First-principles data

1. InSb₃S₃Te₃ [Pm]: r2SCAN0 computed E_g 1.13 eV
2. Pt₂In₃ [P3̄m1]: DFT (PBEsol) electronic density of states near the Fermi level (within about 0.2 eV) 0.246 states/eV per atom